First-principles data

Compound  Space group  Case  Method  Remark  Result
the reaction Ni(iPr-amd)2* → Ni(CH3CH(CH2)NC(CH3)NCH(CH3)CH3)(iPr-amd)* + H* on Ni/Si-terminated NiSi(010) (axes b < a < c)  -  iPr-amd: N,N'-diisopropylacetamidinate  harmonic transition-state theory on r2SCAN+rVV10//rev-vdW-DF2  the same calculation in rev-vdW-DF2 missed its lab check on barriers; the surface itself rearranges  decadic logarithm of the forward rate coefficient in s⁻¹ at 200 °C 0.5; decadic logarithm of the forward rate coefficient in s⁻¹ at 300 °C 2.6; decadic logarithm of the forward rate coefficient in s⁻¹ at 400 °C 4.1; log10 of the reverse rate constant in s⁻¹ at 300 °C, per site at unit coverages -12.7; log10 γ at 300 °C, γ = reaction probability per gas-surface collision 0.0
rutile TiO2 with 2 La_Ti and 2 H_i per 8-f.u. cell  -  lowest-energy configuration found, zero stress, space group P-1, axes of the ideal rutile cell with a ≤ b  r2SCAN+rVV10  this method missed its lab check; the rutile cell is probably only metastable; the rutile cell is partly reconstructed; functionals disagree on whether it's polar; undoped rutile TiO2 comes out much too soft  proportion of the ionic dielectric response along b arising from the soft phonon 0.17
Ru(0001) covered by a quarter monolayer of hcp-hollow O in a (2×2) structure  -  band of the Zn-C stretch of CH2 bonded to C and Zn (one mode per cell) at the reacting site after the step ZnEt2 → ZnEt* + Et*, 1.0 nm² supercell  PBEsol  not checked against measurements; the product may have lower forms  integrated IR absorption intensity per cell, polarised along the surface normal 6.3 km/mol
diffusion of carbon in bulk iridium  -  -  r2SCAN  this method missed its lab check  Q (formation + migration) 1.55 eV
H2S-covered zinc-blende ZnS(110) (one molecule per topmost Zn, degree of dissociation into SH and H equal to 1/3)  -  band of the wag of SH2 bonded to Zn (mixed with the rock of SH2 bonded to Zn; the lower in wavenumber of 2 such; 2 modes per cell) at the reacting site before the step S-H* + HfCl4 → S-HfCl3* + HCl, 1.2 nm² supercell  rev-vdW-DF2  -  harmonic band position averaged over modes with intensities as weights 511 1/cm
pristine tantalum (110) substrate  -  In atom (in CH3In; bonded to C, and to 3 Ta of the surface) of reacted InMe3 (split into CH3In (on Ta) and 2 × CH3 (on Ta)), coverage = 0.81/nm2  PBEsol ΔSCF on r2SCAN+rVV10 geometries  its lab check passed, but had no case like this; its calibration, in a metal, may not carry over; other products may be lower  In 3d5/2 binding energy (referenced to the Fermi level, calibrated to one measured line) 443.79 eV
amorphous In-Ga oxide (In:Ga = 1:5)  -  O atom (neighbours Ga at 1.88 Å (which has 5 O), Ga at 1.91 Å (5 O), In at 2.14 Å (4 O)), defect-free, quenched sample 7, 1 eV broadening, energy scale calibrated to ZnO's measured peak  r2SCAN with a full core hole  such values missed their lab check; a learned potential made the glass  O K-edge onset energy (σ = 0.25 Mb) 532.29 eV; centre of gravity of the oxygen K-edge X-ray absorption spectrum over 528–548 eV 538.64 eV; energy of the 1st of 2 peaks in the oxygen K-edge X-ray absorption spectrum 535.3 eV; photon energy of O K-edge absorption peak 2 of 2 545.5 eV
monoclinic HfO2  P21/c, monoclinic  pair made of Si at the Hf position and W at the Hf position (SiHf–WHf), μ_tot(q = -1) = 1 μB, μ_tot(q = -2) = 2 μB, q = -1 in a metastable atomic configuration  DD-r2SCAN  may be a broken-symmetry spin state  trap level E_t − E_v (2−/1−) 5.20 eV; trap depth E_c − E_t (2−/1−) 1.38 eV
β-Ga2O3  C2/m, monoclinic  pair made of F at the O position and Fe at the Ga position (FO–FeGa), charge +1, spin 5/2, on the O site with 3 Ga at a mean 1.91 Å and the Ga site with 6 O at a mean 2.00 Å, about C1 symmetry, nucleus: Ga with 4 O at 1.83 to 1.86 Å, 3.35 Å from the atom with the most spin  r2SCAN on HSE06 geometries  the isotropic part lacks core polarization; in a test radical the isotropic part was over 25% off the all-electron value  A_iso(⁶⁹Ga) 8.25 MHz; ⁶⁹Ga anisotropic hyperfine parameter b (A∥ = a + 2b) 0.93 MHz
gas-phase dissociative electron attachment e⁻ + Sn(MeCp)2 → Sn(MeCp)⁻ (rearranged) + MeCp  -  -  ωB97M-V//ωB97X-D3(BJ)  not checked against measurements  thermodynamic threshold energy at 0 K 1.91 eV
non-crystalline In–Ga–Zn oxide with [In]:[Ga]:[Zn] = 2:1:1  -  nearest metal to an H on metal at an O vacancy holding one H (charge -1; with two electrons trapped on metals)  HSE06 ΔSCF on r2SCAN geometries  not checked against measurements; a learned potential made the glass; most sites may ionize in a larger cell; some sites include a lasting rearrangement of the glass; most sites are probably less stable than at charge +1  1σ spread of the In 3d core-level binding-energy shift over 10 sites where that atom is In 0.21 eV; 1σ spread of the Zn 2p core-level binding-energy shift over 13 sites where that atom is Zn 0.29 eV
a-InGaZnO4 with 6.9 surface OH sites per nm²  -  band of the rock of CH3 bonded to Al (the higher in wavenumber of 2 such; 2 modes per cell) at the reacting site before the step O-H* + O-AlMe2* → (O)2AlMe* + CH4 (earlier: AlMe3 monomer binds at O-H and loses Me as CH4), 1.2 nm² supercell  r2SCAN+rVV10  one small patch, and a learned potential made the glass; noisy force constants  relative contribution of the named vibration to the band 66 %
*CHCHCHCHCHCHO + *O → *CHCHCCHCHCHO + *OH on Rh(100)  -  -  RPBE//rev-vdW-DF2  not checked against measurements  energy of reaction with all species adsorbed separately -0.06 eV
cubic Ge  Fd-3m, cubic  interstitial O atom at a coherent twin interface on the (111) plane, q = 0  r2SCAN (VASP)  not checked against measurements  defect–fault interaction energy at the energetically preferred fault site, negative if attractive -0.094 eV
RhSi  Pnma  Fe on Rh's site, rich limits set by the pure elements or spontaneous vacancies, ignoring other compounds  PBEsol on r2SCAN geometries  not checked against measurements  Fe impurity formation energy in the Rh-rich limit, referenced to bulk Fe 1.17 eV; Fe impurity formation energy in the Si-rich limit, referenced to bulk Fe -0.60 eV
F-43m SiGe host with vanadium incorporated at 3.12% of the silicon lattice positions (7.3×10²⁰ cm⁻³)  -  ordered alloy, neutral dopants in a periodic supercell, undoped r2SCAN lattice parameters, without SOC  r2SCAN  the same calculation in HSE06 missed its lab check  optical m* (undoped host, RBA, same hole density p) 0.317 m_e; unscreened intraband plasma energy ħω_p of the dopant-free host with the Fermi level rigidly shifted to the same hole density 1.78 eV
6-atom Re cluster on bare W-terminated WC(0001)  -  unreacted with the surface  RPBE  the same calculation in r2SCAN+rVV10 missed its lab check  heaped or upright minus flat-lying energy difference 1.28 eV
pristine GaN(10-10)  -  C atom (bonded to 3 H and N; one of 2 alike) of intact adsorbed SiMe3(NMe2), coverage = 1.01/nm2  HSE06 ΔSCF on r2SCAN+rVV10 geometries  not checked against measurements; at best metastable, as a reacted form is lower  C 1s BE shift referenced to C attached to 3 H and one N in TMSDMA vapor -0.19 eV
Si0.5Ge0.5(100) passivated with OH on the Si end and H on the Ge end of every dimer, switching sides from one dimer to the next in the row  -  F atom (bonded to Cl; accepting an H bond from O; one of 3 alike) of intact adsorbed ClF3, coverage = 0.82/nm2  HSE06 ΔSCF on r2SCAN+rVV10 geometries  one random arrangement of the alloy; at best metastable, as a reacted form is lower; less sure, as electrons probably drifted into a level that the hole pulls down  binding energy E_b of the fluorine 1s level with respect to the vacuum level of the surface without adsorbates (calibrated to one measured line) 688.21 eV
neutral complex [Cd(C2H4NO2)2(H2O)2] in water  -  distorted octahedral, singlet, ligand bound by 2 amine N and 2 carboxyl O; ligand, in any protonation state: glycinate  ωB97M-V/SMD//B3LYP-D4 with no outer waters  -  minimum Cd–N(amine) Wiberg bond order 0.16; WBI_max(Cd–N_amine), ligand 0.17; smallest Wiberg index between cadmium and a coordinated carboxyl oxygen 0.10; greatest Wiberg BO of any Cd–O(carboxy) bond 0.12; Wiberg bond index between cadmium and the aqua ligand 0.07
zinc-blende InP  F-43m, cubic  Cu at the In position (CuIn), total spin moment of 2 μB in the 0 charge state and 1 μB in the -1 charge state  HISS  such values missed their lab check  vertical emission energy for radiative electron capture at charge state 0 1.31 eV; vertical defect-to-conduction-band transition energy, initial charge -1 1.57 eV; vertical transition energy for radiative hole capture, initial charge state -1 0.16 eV; vertical absorption energy for exciting a valence band electron to the defect at charge 0 0.42 eV
initially bare Mo(110), then modified (added F: 7.2 per nm²)  -  recoil ejection of F from the surface, kick along the outward normal to the F atom, which has 3 F-Mo bonds to the surface and is outermost, 0.84 nm² cell at 0 K, one trajectory after a recoil of 5.733 eV  r2SCAN molecular dynamics  may be off, as the trajectory didn't conserve energy well; the fragment may still share charge with the slab where its flight was stopped  potential energy gained by the system at time 7.24 fs 0.87 eV; potential energy gained by the system at time 15.45 fs 2.22 eV; potential energy gained by the system at time 23.52 fs 3.17 eV; potential energy gained by the system at time 35.17 fs 3.90 eV
a-InGaO (In:Ga = 2:1)  -  O atom (bonded to 2 In and 2 Ga at 1.93 to 2.20 Å), no defects, quench #5  r2SCAN with semicore states  such values missed their lab check; a learned potential made the glass  C_Q(¹⁷O) 1.34 MHz
shorted metal-ferroelectric-metal structure of Pca2_1 Hf0.5Zr0.5O2(001) with N-terminated TiN(111) as top and bottom electrodes  -  8 cation layers thick, ordered alloy, rock-salt TiN strained to match the film, abrupt interfaces, single domain, polarization referenced to cubic fluorite, 1/2 extra H per outermost cation at the top interface, polarization pointing toward that interface  PBEsol on r2SCAN+rVV10 geometries  the same calculation in HSE06 missed its lab check; an electrode reconstructed  Schottky barrier for electrons Φ_Bn (P away from the contact) 2.34 eV; n-type SBH (polarization into the interface) 3.58 eV; hole Schottky barrier height with polarization pointing away from the interface 1.73 eV; hole Schottky barrier height with polarization pointing toward the interface 0.50 eV
orthorhombic MoN  Pnma, orthorhombic  migration of the Ge interstitial, cell edges ordered b < c < a  r2SCAN  -  net atomic charge of Ge from Bader analysis, lowest-energy state -0.55 e; m_Ge, lowest-energy state 0 μ_B; relaxation volume in the lowest-energy state 22.0 Å³; nearest germanium-molybdenum separation in the lowest-energy state 2.37 Å; nearest germanium-nitrogen separation in the lowest-energy state 2.68 Å
aqueous oxidation of the Si-P bond of SiH2(OH)-PH2 (a cluster model of phosphorus-doped silicon) by H2O2 with NH3  -  extra explicit H2O: 3, etchant: 1 M and preassociated, oxidation: multistep  r2SCAN-D4/SMD//B3LYP-D4  this method missed its lab check; the change with temperature is unreliable  log10(k_Eyring/s⁻¹) per bond at 80 °C with 1 mol/L pre-associated etchant 4.8
a-GaZnO (Ga:Zn = 2:1)  -  O atom (of a hydroxyl; neighbours Ga at 2.03 Å (which has 5 O), Ga at 2.04 Å (5 O), Zn at 2.11 Å (4 O); H at 0.975 Å; 0.97 Å from the defect) at an O vacancy holding two H (charge +2; as one H on metal and a hydroxyl; the missing O was bonded to 2 Ga and 1 Zn; nearest metals Zn at 1.7 Å, Ga at 1.8 Å, Ga at 3.1 Å, Ga at 3.3 Å and Ga at 3.3 Å)  HSE06 ΔSCF on r2SCAN geometries  a learned potential made the glass; includes a lasting rearrangement of the glass; without the cell's charged background, about 0.2 eV higher per unit of positive charge  O 1s core-level binding energy shift relative to the O average in the defect-free film 2.22 eV
reaction ScCp3(g) + 1/2 Si2H6(g) → ScSi(s) + 3 CpH(g)  -  -  ωB97M-V with measured sublimation enthalpies and rev-vdW-DF2's formation energy of the solid  this method missed its lab check  ΔH_rxn(298 K) 1.35 eV
non-crystalline In–Ga–Zn oxide with [In]:[Ga]:[Zn] = 1:2:1  -  Ga atom (bonded to 4 O; 2.78 Å from the defect) at an O vacancy holding two H (charge +2; as one H on metal and a hydroxyl; the missing O was bonded to 2 Ga and 1 Zn; nearest metals Ga at 1.6 Å, Zn at 2.7 Å, Ga at 2.8 Å, Ga at 2.8 Å and Ga at 3.1 Å)  r2SCAN  not checked against measurements; a learned potential made the glass; without the cell's charged background, about 0.2 eV higher per unit of positive charge; with the core hole its sign may differ  initial-state Ga 1s core-level binding energy shift relative to the Ga average in the defect-free film 0.21 eV; Ga 1s binding energy shift in the initial-state approximation, relative to the same atom without the defect 0.13 eV
a-GaZnO (Ga:Zn = 1:2)  -  O atom (bonded to 1 Ga and 3 Zn; 3.20 Å from the defect) at an O vacancy (charge +2; the missing O was bonded to 1 Ga and 3 Zn; nearest metals Zn at 2.1 Å, Zn at 2.3 Å, Zn at 2.5 Å, Ga at 3.1 Å and Zn at 3.3 Å)  r2SCAN  such values missed their lab check; a learned potential made the glass; includes a lasting rearrangement of the glass  C_Q(¹⁷O) 2.61 MHz; EFG tensor asymmetry 0.82
AlN(10-10), with one NH2 on each top Al and one H on each top N  -  band of the antisymmetric Hf-N stretch of NH2 bonded to Hf (2 modes per cell) at the reacting site before the step N-H* + N-Hf(NH2)3* → (N)2Hf(NH2)2* + NH3 (earlier: HfCl4 binds at N-H and loses Cl as HCl, then NH3 replaces the grafted group's Cl with NH2, releasing HCl (three times)), 0.9 nm² cell  r2SCAN+rVV10  not checked against measurements; less sure, as it couples to atoms that were held  integrated IR absorption intensity per cell, polarised along the surface normal 9.8 km/mol
a-GaZnO (Ga:Zn = 1:1)  -  O atom (bonded to 2 Ga and 1 Zn; 3.16 Å from the defect) at an O vacancy with one H 2.5 Å away (charge -1; as H on metal; the missing O was bonded to 1 Ga and 2 Zn; the metals nearest to the vacant site are Ga at 1.6 Å, Zn at 1.7 Å, Zn at 2.2 Å, Ga at 2.9 Å and Ga at 3.3 Å)  HSE06 on r2SCAN geometries  such values missed their lab check; a learned potential made the glass; metals trap two of the electrons  C_Q(¹⁷O) 5.01 MHz